Calculated properties

Within BLYP, La3RhIn3Sn2 in P-62m is found to have a calculated E_g of 0.00 eV.